{"formula": "D019 ZrNi3", "sg": "P63/mmc", "case": "(20-21) surface, no spin", "xc": "PBEsol", "E_surf [J/m^2]": 2.5}
{"formula": "Mg2HgSe3", "sg": "Cc", "case": "(33-1) surface plane", "xc": "r2SCAN+rVV10", "E_surf [J/m^2]": 0.5}
{"formula": "ErCu4Ag", "sg": "F-43m", "case": "(100) surface plane", "xc": "r2SCAN+rVV10", "E_surf [J/m^2]": 1.9}
{"formula": "ScMgAl2", "sg": "P4/mmm", "case": "(101) surface plane", "xc": "r2SCAN+rVV10", "E_surf [J/m^2]": 1.6}